Computed values

Crystal; Case; Functional; Lowest of the three Si normal-mode frequencies in a rigid host [1/cm]; Vibrational wavenumber of Si in the frozen host (intermediate mode of three) [1/cm]; Highest of three vibrational eigenfrequencies with only the Si atom free to move [1/cm]
Si/Cu(110); 1.8 Si/nm², most stable site; rev-vdW-DF2; 156; 254; 256